We ran DFT (r2SCAN) on monoclinic Hf5TiN6 in C2/m and found that its E_form is -1.91 eV/atom.

When rhombohedral Sn16TeS31 in R3m is calculated with DD-r²SCANH with spin-orbit coupling, the calculated energy gap is 1.90 eV.

We ran DFT (r2SCAN) on a neutral Cr vacancy in MgCr2O4 in Fd-3m and found that its total magnetic moment difference (cell with one vacancy minus perfect cell) is 4 Bohr magnetons.

We ran DFT (r2SCAN) on VO in C2/m and found that its largest atomic magnetic moment is 1.56 Bohr magnetons, its magnetisation μ_0M is 0.00 T and its absolute spin polarisation at the Fermi level is 0.00 %.

When the (11-20) facet of hexagonal MnNiGa (slab: large) is calculated with DFT (r2SCAN), the O adsorption energy (r2SCAN) is -0.649 eV.

We ran r²SCAN+rVV10 with independent particles and HSE06's gap, where absorption reaches 1 per μm on orthorhombic BiAlTe in Pnma (gap: HSE06, wavelength: 589, thickness: 500) and found that its photon energy at which the absorption coefficient reaches 1 μm⁻¹ is 1.63 eV.

We ran HSE06 with spin-orbit coupling where it matters, averaged at 300 K, over all directions on tetragonal AgHg2GaSe4 in I-42m and found that its avg. m_h* at the HSE06 level is 0.82 m0.

When the (111) facet of monoclinic V8NH2 in C2/m is calculated with DFT (r2SCAN), the surface energy γ is 2.75 J/m².

We ran DD-RSH-CAM with spin-orbit coupling on sillenite-type Bi12SiO20 and found that its calculated energy gap is 3.92 eV. As measured, it has a band gap of 3.25 eV (300 K, photocurrent excitation).

When Na2TiOS2 in P21/c is calculated with DFT (r2SCAN), the calculated energy gap is 2.83 eV.

When orthorhombic MnPd2 in Pnma is calculated with DFT (r2SCAN), the volume per atom is 14.8 Å³/atom.

When orthorhombic HgGa4Sb4Te in Pmn2_1 is calculated with HSE06+D3, the total magnetic moment per atom is 0.00 μB/atom.